Relaxed structures from a DFT study of an O vacancy near the interface of SiO2 on relaxed Si0.25Ge0.75(001)

They can include metastable forms and reference structures, such as a clean host or a free molecule. Learned potentials proposed many of the starting structures, and made any amorphous part.

A periodic cell (Ge70H4O71Si66), relaxed in r2SCAN:
211
Lattice="11.2212 0 0 0 11.2212 0 0.0683 0.5976 30.4881" pbc="T T T"
O 10.626 5.531 0.097
O 11.16 0.334 0.346
O 3.586 11.129 0.43
Ge 6.685 1.165 0.486
Ge 1.693 7.428 0.479
O 5.377 9.296 0.476
Si 4.814 4.815 0.704
Si 6.697 6.382 0.724
Si 0.988 1.509 0.804
Si 10.108 10.388 0.826
Si 9.663 4.492 0.893
Si 5.901 8.371 1.727
Si 2.78 0.393 1.809
Ge 5.693 2.937 1.923
Ge 2.93 5.821 1.867
Ge 8.361 0.196 2.029
Ge 0.125 8.658 1.958
Ge 11.071 3.041 2.123
Ge 8.338 5.761 2.316
Ge 4.193 1.615 3.328
Ge 1.478 4.421 3.337
Ge 4.317 7.269 3.291
Ge 7.068 9.832 3.327
Ge 1.604 10.043 3.314
Ge 9.883 7.288 3.421
Ge 9.725 1.604 3.526
Ge 7.037 4.204 3.584
Ge 5.609 0.103 4.695
Si 2.937 8.64 4.748
Ge 0.059 0.15 4.754
Si 2.853 3.023 4.76
Ge 0.053 5.804 4.782
Ge 5.594 5.758 4.795
Si 8.502 8.63 4.83
Si 8.458 2.958 4.995
Ge 1.458 1.616 6.14
Ge 1.493 7.245 6.132
Ge 7.085 7.188 6.149
Ge 7.016 1.511 6.202
Si 4.199 4.382 6.183
Si 9.881 4.402 6.209
Si 4.252 9.992 6.164
Si 9.877 9.998 6.182
Ge 5.658 8.617 7.549
Ge 8.486 0.148 7.592
Ge 2.87 0.181 7.556
Ge 0.053 3.009 7.579
Ge 5.612 2.986 7.572
Ge 2.844 5.797 7.573
Ge 8.483 5.79 7.588
Ge 0.052 8.619 7.575
Ge 4.225 1.605 9.028
Ge 9.865 1.604 9.005
Ge 1.459 4.389 9.019
Ge 7.075 4.368 9.004
Ge 4.245 7.225 8.988
Ge 9.851 7.223 9.02
Ge 1.476 10.002 9.016
Ge 7.074 9.98 9.013
Si 2.864 3.025 10.417
Si 8.498 3.002 10.399
Ge 5.633 5.793 10.397
Ge 11.237 5.772 10.421
Si 2.884 8.618 10.408
Si 8.457 8.62 10.411
Ge 0.049 11.41 10.432
Ge 5.662 11.407 10.423
Ge 1.486 1.643 11.827
Ge 7.109 1.636 11.806
Si 4.235 4.401 11.781
Si 9.847 4.36 11.803
Ge 1.474 7.193 11.773
Ge 7.045 7.232 11.798
Si 4.26 9.998 11.783
Si 9.831 9.996 11.756
Ge 11.214 8.592 13.106
Ge 5.676 3.09 13.175
Ge 2.851 5.752 13.218
Ge 8.438 5.761 13.154
Ge 5.61 8.632 13.237
Ge 2.935 11.424 13.186
Ge 8.512 11.404 13.201
Ge 0.049 3.044 13.256
Ge 9.855 7.132 14.544
Ge 1.416 10.002 14.461
Ge 4.375 1.648 14.614
Ge 7.106 10.004 14.631
Ge 9.862 1.63 14.666
Ge 7.008 4.506 14.694
Ge 4.147 7.228 14.658
Ge 1.496 4.378 14.762
Si 8.538 8.575 15.926
Si 8.434 3.065 15.99
Si 2.681 8.631 15.964
Ge 0.127 11.406 16.006
Si 2.948 2.913 16.102
Ge 0.043 5.865 16.12
Ge 5.796 11.467 16.087
Ge 5.575 5.964 16.159
Si 10.329 9.556 17.114
Ge 3.816 10.404 17.061
Si 2.109 0.905 17.183
Si 0.823 7.864 17.277
Ge 9.932 4.248 17.443
Si 7.079 7.44 17.408
Si 7.245 1.689 17.461
Si 4.327 4.341 17.461
H 10.941 3.197 17.93
O 8.488 0.986 18.312
O 7.741 6.315 18.367
O 6.514 8.609 18.433
O 3.284 5.093 18.536
H 4.006 10.056 18.532
O 9.886 9.96 18.655
O 2.003 0.835 18.847
Si 5.665 2.865 18.789
O 0.911 7.699 18.93
O 4.5 1.759 19.222
Si 8.829 5.447 19.18
Si 9.033 11.123 19.385
O 0.847 5.202 19.624
Si 3.008 1.643 19.832
Si 2.346 4.646 19.784
O 2.282 3.067 19.939
O 9.862 6.502 19.872
Si 6.674 9.213 19.93
Si 0.247 6.664 19.986
O 7.704 10.451 20.027
O 8.003 4.616 20.314
O 10.003 0.617 20.485
O 5.232 9.732 20.486
Si 6.503 4.071 20.683
O 5.487 5.323 20.932
O 7.186 8.052 20.956
O 2.887 5.203 21.191
O 4.031 7.512 21.187
O 3.202 1.023 21.296
O 0.619 7.129 21.479
Si 4.207 5.978 21.66
Si 4.448 8.984 21.701
Si 10.577 11.422 21.951
O 6.591 3.224 22.069
O 3.145 9.788 22.18
O 10.012 9.926 22.165
O 0.96 11.351 22.17
Si 2.556 11.286 22.411
Si 6.952 7.974 22.559
O 5.554 8.759 22.89
O 6.907 6.432 23.018
O 9.996 1.216 23.054
Si 0.456 6.848 23.056
O 10.926 5.446 23.343
O 4.243 5.872 23.275
O 8.139 8.623 23.396
Si 9.654 9.109 23.502
Si 6.481 2.929 23.659
O 10.745 7.967 23.731
O 1.885 6.891 23.782
O 3.032 0.526 23.887
O 5.135 2.102 23.965
O 7.689 1.956 24.099
Si 9.283 1.921 24.315
O 9.815 3.417 24.412
O 6.508 4.324 24.505
Si 7.098 5.839 24.517
Si 3.192 6.248 24.454
Si 10.073 4.97 24.634
O 8.683 5.773 24.817
O 9.668 10.039 24.783
Si 4.074 1.292 24.868
O 2.851 4.907 25.272
O 3.834 7.343 25.451
O 6.405 6.868 25.577
O 9.637 1.183 25.715
O 3.227 2.361 25.724
O 4.807 11.52 25.932
O 10.945 5.193 25.972
Si 10.167 10.907 26.007
O 0.566 10.865 26.111
Si 3.264 3.822 26.385
Si 5.141 7.529 26.388
O 5.194 9.094 26.829
O 4.703 4.152 27.042
Si 4.504 10.529 27.192
O 2.886 10.433 27.315
O 9.558 10.26 27.361
Si 1.414 11.049 27.484
O 2.229 3.85 27.603
Si 10.743 5.107 27.566
O 1.357 1.392 27.846
O 5.02 6.673 27.758
O 9.245 5.602 27.946
O 10.972 3.583 28.111
Si 5.263 5.131 28.198
O 0.6 6.121 28.243
O 6.829 4.744 28.329
Si 1.204 2.896 28.384
O 0.636 10.226 28.646
O 5.026 11.099 28.64
Si 10.3 9.746 28.701
O 10.343 8.152 28.905
Si 8.089 5.434 29.06
Si 0.204 7.079 29.497
O 4.543 4.945 29.636
H 7.446 2.318 29.736
O 7.544 6.832 29.726
O 9.507 10.406 29.939
O 1.564 2.894 29.953
O 8.691 4.482 30.247
Si 5.104 11.322 30.272
H 2.764 9.047 30.433

A periodic cell (Ge70H4O71Si66, charge +2), relaxed in HSE06:
211
Lattice="11.2212 0 0 0 11.2212 0 0.0683 0.5976 30.4881" pbc="T T T"
O 10.589 5.563 0.121
O 11.14 0.299 0.377
Ge 6.682 1.163 0.487
Ge 1.687 7.431 0.509
O 5.396 9.278 0.457
O 3.594 11.097 0.465
Si 4.82 4.854 0.721
Si 0.983 1.464 0.797
Si 6.714 6.38 0.753
Si 9.664 4.49 0.915
Si 10.093 10.359 0.861
Si 5.902 8.373 1.729
Si 2.772 0.375 1.824
Ge 5.675 2.936 1.906
Ge 2.925 5.827 1.888
Ge 8.346 0.195 2.037
Ge 0.116 8.643 1.992
Ge 11.089 3.032 2.108
Ge 8.338 5.747 2.345
Ge 4.178 1.621 3.326
Ge 1.473 4.416 3.341
Ge 4.31 7.282 3.295
Ge 7.053 9.834 3.335
Ge 1.592 10.04 3.333
Ge 9.871 7.282 3.443
Ge 9.719 1.609 3.515
Ge 7.01 4.192 3.584
Ge 5.589 0.104 4.69
Ge 0.04 0.151 4.751
Si 2.84 3.022 4.763
Ge 0.041 5.793 4.787
Ge 5.577 5.758 4.789
Si 2.928 8.641 4.758
Si 8.483 8.628 4.836
Si 8.444 2.955 4.989
Ge 1.439 1.615 6.135
Ge 1.479 7.242 6.129
Ge 7.064 7.184 6.146
Ge 6.999 1.507 6.192
Si 4.18 4.385 6.178
Si 9.86 4.399 6.207
Si 4.235 9.997 6.166
Si 9.859 10 6.178
Ge 2.846 0.182 7.549
Ge 5.638 8.615 7.543
Ge 0.03 3.004 7.571
Ge 5.592 2.986 7.556
Ge 2.824 5.794 7.568
Ge 8.461 5.789 7.582
Ge 0.031 8.616 7.563
Ge 8.464 11.365 7.585
Ge 4.2 1.609 9.014
Ge 9.837 1.603 8.994
Ge 1.433 4.388 9.008
Ge 7.045 4.369 8.992
Ge 4.218 7.228 8.978
Ge 9.826 7.226 9.009
Ge 1.451 10 9.004
Ge 7.052 9.975 9.006
Si 2.84 3.027 10.403
Si 8.463 3.001 10.379
Ge 5.603 5.795 10.386
Ge 11.206 5.77 10.405
Si 2.852 8.615 10.394
Si 8.435 8.62 10.407
Ge 5.632 11.404 10.402
Ge 11.239 11.403 10.417
Ge 1.453 1.645 11.797
Ge 7.078 1.629 11.782
Si 4.201 4.407 11.768
Si 9.8 4.362 11.776
Ge 1.439 7.191 11.755
Ge 7.021 7.227 11.791
Si 4.228 9.997 11.756
Si 9.805 9.993 11.753
Ge 5.654 3.091 13.146
Ge 11.178 8.577 13.099
Ge 2.888 11.409 13.148
Ge 11.218 3.042 13.204
Ge 2.81 5.754 13.202
Ge 8.411 5.756 13.156
Ge 5.574 8.633 13.212
Ge 8.484 11.415 13.187
Ge 1.385 9.994 14.436
Ge 9.842 1.638 14.649
Ge 4.311 1.665 14.553
Ge 9.819 7.129 14.558
Ge 4.116 7.236 14.63
Ge 7.095 9.989 14.6
Ge 1.395 4.397 14.709
Ge 6.97 4.482 14.695
Si 2.66 8.636 15.935
Si 8.501 8.568 15.943
Si 2.813 2.894 15.994
Si 8.443 3.08 16.008
Ge 0.081 11.385 15.972
Ge 5.73 11.467 16.029
Ge 5.544 5.969 16.13
Ge 11.219 5.867 16.152
Si 2.052 0.893 17.133
Si 10.316 9.536 17.111
Ge 3.774 10.41 17.053
Si 4.147 4.365 17.299
Si 0.835 7.873 17.27
Si 7.317 1.583 17.392
Si 7.043 7.417 17.416
Ge 9.898 4.254 17.532
H 10.892 3.204 18.053
Si 5.401 2.595 18.204
O 8.433 0.936 18.398
O 7.7 6.311 18.406
O 6.468 8.582 18.449
H 3.985 10.096 18.536
O 3.254 4.987 18.553
O 9.902 9.949 18.658
O 1.954 0.855 18.799
O 1.02 7.74 18.923
O 4.432 1.835 19.244
Si 8.853 5.575 19.248
Si 9.046 11.066 19.431
O 0.831 5.256 19.656
Si 2.907 1.641 19.826
Si 2.29 4.609 19.799
O 9.914 6.688 19.778
Si 6.678 9.159 19.937
O 2.152 3.04 19.993
Si 0.296 6.755 19.976
O 7.739 10.352 20.079
O 10.011 0.564 20.525
O 8.101 4.989 20.607
O 5.268 9.677 20.558
O 7.196 7.949 20.935
O 5.482 5.427 20.99
O 3.156 0.963 21.244
O 2.891 5.144 21.191
O 3.905 7.529 21.224
O 0.619 7.185 21.492
Si 6.88 4.982 21.623
Si 4.12 6.006 21.688
Si 4.449 8.951 21.752
Si 10.578 11.398 22
O 9.952 9.931 22.248
O 0.961 11.284 22.225
O 3.226 9.813 22.301
O 6.789 3.578 22.372
Si 2.564 11.292 22.442
Si 7.003 7.896 22.525
O 7.04 6.198 22.898
O 5.591 8.575 22.897
O 10.01 1.232 23.068
Si 0.508 6.901 23.073
O 4.264 5.866 23.291
O 10.998 5.491 23.373
O 8.214 8.383 23.394
Si 9.661 9.078 23.572
O 1.958 6.941 23.748
O 10.831 8.02 23.793
O 3.065 0.633 23.864
Si 6.562 2.989 23.882
O 5.205 2.16 24
O 7.756 1.989 24.232
Si 9.365 1.929 24.366
O 9.89 3.434 24.416
Si 3.222 6.287 24.483
Si 7.2 5.826 24.642
Si 10.18 4.975 24.666
O 6.559 4.362 24.781
O 8.776 5.796 24.8
O 9.518 10 24.846
Si 4.095 1.362 24.881
O 2.841 4.989 25.328
O 6.474 7.022 25.413
O 3.905 7.396 25.421
O 9.738 1.166 25.732
O 3.252 2.456 25.685
O 4.798 11.584 25.945
O 10.992 5.202 26.017
Si 10.152 10.854 26.037
O 0.546 10.725 26.085
Si 5.211 7.614 26.343
Si 3.255 3.877 26.422
O 5.242 9.166 26.782
O 4.687 4.21 27.073
Si 4.505 10.571 27.196
O 2.89 10.422 27.275
O 9.542 10.268 27.404
Si 1.404 11.007 27.446
O 2.208 3.829 27.613
Si 10.757 5.086 27.615
O 1.326 1.369 27.712
O 5.187 6.71 27.665
O 9.251 5.581 27.954
O 10.961 3.546 28.103
Si 5.308 5.18 28.203
O 6.851 4.727 28.335
O 0.613 6.08 28.303
Si 1.185 2.836 28.352
O 0.64 10.239 28.646
O 5.004 11.114 28.647
Si 10.311 9.736 28.726
O 10.379 8.14 28.869
Si 8.104 5.418 29.086
Si 0.208 7.075 29.526
O 4.557 5.086 29.621
H 7.437 2.308 29.728
O 7.542 6.807 29.745
O 1.561 2.776 29.908
O 9.516 10.356 29.974
O 8.707 4.466 30.262
Si 5.103 11.314 30.289
H 2.749 9.051 30.448

A periodic cell (Ge70H4O71Si66, charge +1, net moment 1 μB), relaxed in HSE06:
211
Lattice="11.2212 0 0 0 11.2212 0 0.0683 0.5976 30.4881" pbc="T T T"
O 10.586 5.558 0.109
O 11.143 0.296 0.374
Ge 6.684 1.158 0.487
Ge 1.686 7.425 0.509
O 5.396 9.275 0.452
O 3.593 11.096 0.459
Si 4.821 4.852 0.722
Si 0.985 1.463 0.798
Si 6.714 6.379 0.756
Si 9.664 4.487 0.912
Si 10.096 10.358 0.861
Si 5.903 8.372 1.729
Si 2.775 0.371 1.823
Ge 5.677 2.933 1.907
Ge 2.927 5.823 1.891
Ge 8.349 0.191 2.04
Ge 0.117 8.64 1.993
Ge 11.091 3.03 2.108
Ge 8.342 5.744 2.345
Ge 4.183 1.614 3.329
Ge 1.477 4.41 3.346
Ge 4.316 7.278 3.298
Ge 7.057 9.827 3.337
Ge 1.597 10.035 3.334
Ge 9.877 7.276 3.448
Ge 9.725 1.605 3.519
Ge 7.016 4.187 3.585
Ge 5.596 0.098 4.696
Ge 0.047 0.146 4.757
Si 2.846 3.015 4.768
Ge 0.047 5.788 4.795
Ge 5.584 5.753 4.794
Si 2.933 8.636 4.762
Si 8.488 8.622 4.841
Si 8.45 2.949 4.993
Ge 1.448 1.607 6.144
Ge 1.488 7.236 6.137
Ge 7.008 1.499 6.199
Si 4.189 4.376 6.183
Si 9.868 4.391 6.214
Ge 7.072 7.176 6.154
Si 4.242 9.989 6.172
Si 9.867 9.992 6.183
Ge 2.856 0.173 7.56
Ge 0.039 2.997 7.581
Ge 5.602 2.977 7.564
Ge 2.835 5.787 7.577
Ge 8.47 5.779 7.592
Ge 0.04 8.609 7.572
Ge 5.646 8.608 7.551
Ge 8.475 11.358 7.593
Ge 4.212 1.599 9.026
Ge 9.85 1.592 9.007
Ge 1.446 4.378 9.018
Ge 7.058 4.353 9.002
Ge 4.232 7.216 8.991
Ge 9.838 7.217 9.02
Ge 1.462 9.991 9.016
Ge 7.063 9.968 9.013
Si 2.85 3.017 10.416
Si 8.479 2.989 10.396
Ge 5.617 5.777 10.396
Ge 11.22 5.76 10.416
Si 2.867 8.606 10.407
Si 8.444 8.61 10.413
Ge 0.033 11.395 10.432
Ge 5.647 11.396 10.416
Ge 1.468 1.635 11.82
Ge 7.091 1.621 11.802
Si 4.215 4.391 11.784
Si 9.823 4.35 11.792
Ge 1.456 7.179 11.769
Ge 7.035 7.211 11.791
Si 4.245 9.987 11.771
Si 9.814 9.986 11.761
Ge 11.193 8.57 13.104
Ge 11.24 3.034 13.239
Ge 5.661 3.076 13.171
Ge 2.822 5.737 13.22
Ge 8.425 5.744 13.158
Ge 5.593 8.611 13.213
Ge 2.921 11.415 13.169
Ge 8.492 11.396 13.204
Ge 1.401 9.991 14.434
Ge 4.352 1.637 14.603
Ge 9.842 7.111 14.56
Ge 4.133 7.219 14.641
Ge 7.091 9.967 14.61
Ge 9.839 1.633 14.669
Ge 6.995 4.483 14.698
Ge 1.445 4.366 14.754
Si 2.67 8.63 15.933
Si 8.52 8.553 15.93
Si 8.416 3.057 16.025
Ge 0.103 11.385 15.971
Ge 5.771 11.427 16.049
Si 2.894 2.895 16.065
Ge 5.551 5.943 16.142
Ge 11.238 5.851 16.159
Ge 3.79 10.399 17.048
Si 2.074 0.888 17.143
Si 10.322 9.541 17.101
Si 0.84 7.872 17.263
Si 7.213 1.626 17.424
Si 4.25 4.335 17.404
Si 7.05 7.411 17.396
Ge 9.889 4.244 17.524
H 10.883 3.204 18.063
O 8.411 0.957 18.363
O 7.703 6.32 18.408
O 6.471 8.582 18.427
O 3.243 5.073 18.523
H 3.978 10.055 18.525
Si 5.57 2.809 18.612
O 9.887 9.968 18.639
O 1.937 0.826 18.807
O 1.024 7.748 18.921
O 4.424 1.761 19.195
Si 8.857 5.578 19.238
Si 9.02 11.095 19.39
O 0.83 5.26 19.657
Si 2.926 1.642 19.787
Si 2.303 4.63 19.759
O 9.916 6.695 19.771
O 2.18 3.057 19.905
Si 6.673 9.168 19.909
Si 0.297 6.759 19.964
O 7.725 10.368 20.056
O 9.988 0.573 20.507
O 5.257 9.672 20.534
O 8.113 5.014 20.617
O 7.196 7.967 20.921
O 5.475 5.494 20.985
O 2.89 5.132 21.178
O 3.849 7.548 21.223
O 3.115 1.022 21.253
O 0.617 7.188 21.487
Si 6.862 4.989 21.588
Si 4.096 6.025 21.674
Si 4.428 8.965 21.727
Si 10.555 11.404 21.975
O 9.928 9.938 22.238
O 0.935 11.285 22.224
O 3.22 9.847 22.278
O 6.753 3.594 22.355
Si 2.542 11.319 22.424
Si 6.984 7.904 22.504
O 7.029 6.208 22.888
O 5.567 8.576 22.874
O 9.985 1.234 23.052
Si 0.49 6.903 23.061
O 4.238 5.881 23.281
O 10.986 5.49 23.366
O 8.182 8.401 23.392
Si 9.636 9.082 23.556
O 1.929 6.951 23.765
O 10.798 8.015 23.776
O 3.038 0.64 23.863
Si 6.538 3.003 23.861
O 5.186 2.167 23.993
O 7.735 2.007 24.215
Si 9.344 1.932 24.347
O 9.882 3.432 24.414
Si 3.203 6.295 24.476
Si 7.184 5.835 24.615
Si 10.164 4.976 24.655
O 6.538 4.373 24.766
O 8.759 5.794 24.794
O 9.509 9.993 24.842
Si 4.077 1.366 24.87
O 2.833 4.993 25.324
O 6.462 7.026 25.404
O 3.889 7.397 25.424
O 9.71 1.165 25.716
O 3.245 2.458 25.689
O 4.786 11.588 25.935
O 10.977 5.203 26.009
Si 10.137 10.858 26.025
O 0.533 10.74 26.078
Si 5.202 7.616 26.333
Si 3.249 3.883 26.417
O 5.231 9.169 26.773
O 4.68 4.217 27.072
Si 4.495 10.575 27.186
O 2.881 10.429 27.267
O 9.537 10.274 27.399
Si 1.394 11.016 27.436
O 2.205 3.837 27.613
Si 10.75 5.092 27.607
O 1.318 1.377 27.708
O 5.185 6.717 27.66
O 9.245 5.585 27.953
O 10.958 3.554 28.103
Si 5.304 5.187 28.199
O 6.846 4.729 28.334
O 0.607 6.089 28.29
Si 1.181 2.843 28.351
O 0.635 10.244 28.636
O 4.997 11.112 28.64
Si 10.307 9.742 28.721
O 10.376 8.146 28.868
Si 8.101 5.418 29.086
Si 0.206 7.077 29.521
O 4.556 5.093 29.619
H 7.44 2.3 29.726
O 7.541 6.808 29.745
O 1.559 2.777 29.906
O 9.516 10.361 29.97
O 8.704 4.464 30.259
Si 5.102 11.311 30.283
H 2.747 9.043 30.441

A periodic cell (Ge70H4O71Si66), relaxed in HSE06:
211
Lattice="11.2212 0 0 0 11.2212 0 0.0683 0.5976 30.4881" pbc="T T T"
O 10.603 5.554 0.121
O 11.153 0.328 0.377
Ge 6.681 1.165 0.498
Ge 1.684 7.427 0.499
O 5.376 9.293 0.492
O 3.59 11.123 0.457
Si 4.811 4.827 0.732
Si 0.983 1.505 0.81
Si 6.693 6.384 0.757
Si 10.104 10.383 0.849
Si 9.655 4.503 0.916
Si 5.896 8.374 1.747
Si 2.775 0.397 1.822
Ge 5.69 2.938 1.935
Ge 2.924 5.827 1.891
Ge 8.355 0.199 2.043
Ge 0.122 8.657 1.981
Ge 11.073 3.048 2.132
Ge 8.334 5.767 2.347
Ge 4.186 1.623 3.342
Ge 4.311 7.279 3.308
Ge 7.065 9.835 3.344
Ge 1.6 10.051 3.33
Ge 1.476 4.424 3.355
Ge 9.88 7.296 3.445
Ge 9.72 1.611 3.535
Ge 7.029 4.202 3.6
Ge 5.604 0.108 4.705
Ge 0.054 0.157 4.764
Si 2.85 3.029 4.778
Ge 0.05 5.808 4.798
Ge 5.589 5.763 4.806
Si 8.498 8.636 4.85
Si 2.934 8.65 4.765
Si 8.456 2.962 5.01
Ge 1.491 7.253 6.146
Ge 7.011 1.514 6.213
Ge 1.454 1.621 6.153
Si 4.195 4.389 6.196
Si 9.877 4.407 6.222
Ge 7.08 7.191 6.162
Si 4.249 10 6.178
Si 9.875 10.007 6.195
Ge 2.867 0.188 7.568
Ge 8.484 0.155 7.604
Ge 0.05 3.015 7.59
Ge 5.61 2.994 7.582
Ge 2.842 5.804 7.586
Ge 8.48 5.795 7.6
Ge 0.048 8.627 7.587
Ge 5.655 8.624 7.56
Ge 4.221 1.613 9.04
Ge 9.862 1.612 9.017
Ge 1.456 4.395 9.031
Ge 7.072 4.373 9.016
Ge 4.242 7.234 8.999
Ge 9.847 7.23 9.032
Ge 1.474 10.009 9.028
Ge 7.072 9.986 9.024
Si 2.861 3.033 10.429
Si 8.496 3.01 10.41
Ge 5.631 5.801 10.407
Ge 11.235 5.78 10.431
Si 2.882 8.626 10.419
Si 8.454 8.626 10.423
Ge 0.048 11.418 10.442
Ge 5.66 11.414 10.432
Ge 7.107 1.643 11.813
Ge 1.483 1.651 11.839
Si 4.232 4.41 11.789
Si 9.844 4.369 11.81
Ge 1.473 7.201 11.783
Ge 7.041 7.239 11.81
Si 4.258 10.005 11.79
Si 9.828 10.004 11.763
Ge 11.211 8.6 13.113
Ge 5.675 3.098 13.179
Ge 2.85 5.761 13.226
Ge 8.436 5.767 13.163
Ge 5.605 8.641 13.247
Ge 2.936 11.43 13.194
Ge 8.511 11.411 13.206
Ge 0.046 3.055 13.263
Ge 1.416 10.008 14.468
Ge 4.375 1.656 14.618
Ge 9.852 7.143 14.552
Ge 7.105 10.013 14.638
Ge 9.858 1.639 14.671
Ge 7.005 4.51 14.701
Ge 4.142 7.239 14.671
Ge 1.494 4.389 14.769
Si 8.537 8.585 15.933
Si 8.432 3.068 15.998
Si 2.673 8.64 15.977
Ge 0.13 11.418 16.003
Si 2.949 2.924 16.098
Ge 0.037 5.874 16.125
Ge 5.795 11.478 16.09
Ge 5.576 5.97 16.164
Si 10.33 9.574 17.114
Ge 3.811 10.42 17.062
Si 2.111 0.923 17.177
Si 0.812 7.874 17.287
Ge 9.938 4.246 17.446
Si 7.085 7.441 17.412
Si 7.237 1.701 17.471
Si 4.323 4.346 17.46
H 10.948 3.193 17.928
O 8.465 1.006 18.344
O 7.761 6.315 18.354
O 6.519 8.601 18.441
O 3.278 5.093 18.531
H 4.002 10.075 18.536
O 9.887 9.994 18.646
O 1.999 0.866 18.839
Si 5.655 2.877 18.789
O 0.888 7.702 18.938
O 4.491 1.774 19.217
Si 8.829 5.441 19.182
Si 9.029 11.136 19.396
O 0.847 5.207 19.62
Si 3.004 1.658 19.83
Si 2.347 4.658 19.783
O 9.857 6.488 19.887
Si 6.676 9.21 19.933
O 2.287 3.083 19.958
Si 0.239 6.661 19.994
O 7.711 10.44 20.03
O 7.989 4.612 20.305
O 9.995 0.619 20.503
O 5.234 9.734 20.478
Si 6.496 4.068 20.687
O 5.482 5.313 20.956
O 7.178 8.055 20.965
O 2.886 5.232 21.18
O 4.053 7.522 21.21
O 3.203 1.032 21.288
O 0.607 7.117 21.49
Si 4.206 5.986 21.672
Si 4.458 9.002 21.705
Si 10.587 11.438 21.964
O 6.593 3.212 22.064
O 3.155 9.806 22.177
O 10.032 9.946 22.198
O 0.97 11.37 22.169
Si 2.564 11.301 22.409
Si 6.949 7.995 22.567
O 5.565 8.799 22.893
O 6.888 6.459 23.036
O 10.017 1.235 23.067
Si 0.449 6.848 23.068
O 4.221 5.87 23.284
O 10.919 5.45 23.365
O 8.146 8.636 23.387
Si 9.657 9.117 23.518
Si 6.49 2.93 23.655
O 10.742 7.97 23.736
O 1.875 6.894 23.798
O 3.043 0.542 23.883
O 5.165 2.078 23.972
O 7.715 1.985 24.098
Si 9.303 1.93 24.329
O 9.852 3.415 24.453
O 6.491 4.331 24.489
Si 7.084 5.843 24.521
Si 3.182 6.255 24.467
Si 10.068 4.976 24.654
O 8.666 5.755 24.814
O 9.651 10.019 24.816
Si 4.086 1.295 24.872
O 2.85 4.923 25.298
O 3.835 7.35 25.453
O 6.399 6.864 25.592
O 9.634 1.172 25.721
O 3.252 2.382 25.713
O 4.792 11.52 25.949
O 10.92 5.226 25.997
Si 10.156 10.899 26.025
O 0.553 10.845 26.123
Si 3.266 3.829 26.398
Si 5.136 7.533 26.396
O 5.186 9.097 26.837
O 4.692 4.162 27.077
Si 4.494 10.528 27.206
O 2.877 10.431 27.33
O 9.548 10.274 27.387
Si 1.404 11.043 27.49
O 2.22 3.836 27.604
Si 10.728 5.111 27.587
O 1.343 1.388 27.831
O 5.014 6.681 27.765
O 9.233 5.6 27.979
O 10.964 3.581 28.106
Si 5.254 5.146 28.224
O 0.587 6.112 28.274
Si 1.19 2.887 28.378
O 6.816 4.753 28.363
Si 10.297 9.751 28.718
O 0.63 10.233 28.66
O 5.014 11.091 28.657
O 10.347 8.158 28.907
Si 8.078 5.438 29.091
Si 0.191 7.082 29.515
H 7.439 2.32 29.744
O 4.536 4.978 29.662
O 7.534 6.833 29.759
O 1.544 2.874 29.947
O 9.51 10.398 29.963
O 8.681 4.488 30.276
Si 5.099 11.316 30.287
H 2.756 9.043 30.448
